{"formula": "Cs2NaPt3IrTe6 (0001) surface", "sg": "R-3m", "xc": "r2SCAN+rVV10", "ionization energy [eV]": 2.83}
{"formula": "SiO2 (100) surface", "sg": "I-42d", "xc": "r2SCAN", "ionization energy [eV]": 8.66, "experiment": "SiO2 (amorphous): ionisation energy = 9.4 eV"}
{"formula": "Ga2Si2O7 (100) surface", "sg": "P21/c", "xc": "r2SCAN", "ionization energy [eV]": 8.45}
{"formula": "Cs2Nb(O2)F5 (100) surface", "sg": "Fmm2", "xc": "r2SCAN+rVV10", "ionization energy [eV]": 5.60}
{"formula": "Ac2BiO2 (312) surface", "sg": "Cmce", "xc": "r2SCAN", "ionization energy [eV]": 3.02}
{"formula": "CsTmCoS3 (010) surface", "sg": "Cmcm", "xc": "r2SCAN+rVV10", "remark": "4f levels left out", "ionization energy [eV]": 2.49}
{"formula": "CaGeO3 perovskite", "sg": "Pnma", "case": "(012) surface", "xc": "r2SCAN", "ionization energy [eV]": 6.84}
{"formula": "K3Mo2O7Br (0001) surface", "sg": "P63/mmc", "xc": "r2SCAN+rVV10", "ionization energy [eV]": 5.43}
{"formula": "HfGe2N4 (110) surface", "sg": "P4122", "xc": "r2SCAN", "ionization energy [eV]": 4.85}
{"formula": "Y2BiO2 (112) surface", "sg": "Cmce", "xc": "r2SCAN+rVV10", "ionization energy [eV]": 3.39}
{"formula": "Ca3Al2Si3O12", "sg": "Ia-3d", "case": "(110) surface", "xc": "r2SCAN", "ionization energy [eV]": 5.96}
{"formula": "PbBi2Te2Se2", "sg": "Pnma", "case": "(001) surface", "xc": "r2SCAN+rVV10", "ionization energy [eV]": 5.30}
{"formula": "BS", "sg": "P63/mmc", "case": "(0001) surface", "xc": "r2SCAN+rVV10", "ionization energy [eV]": 5.81}
{"formula": "Be2GeSiN4 (114) surface", "sg": "P-4m2", "xc": "r2SCAN", "ionization energy [eV]": 6.29}
{"formula": "OsSiS (110) surface", "sg": "Pmn21", "xc": "r2SCAN", "ionization energy [eV]": 4.92}
{"formula": "CsCu2Br3 (010) surface", "sg": "Cmcm", "xc": "r2SCAN+rVV10", "ionization energy [eV]": 4.52}